First-principles data

G0W0 from r2SCAN, with spin-orbit coupling where it matters, averaged at 300 K, over all directions predicts that rock-salt lead polonide has an average electron effective mass (G0W0) of 0.0989 mₑ.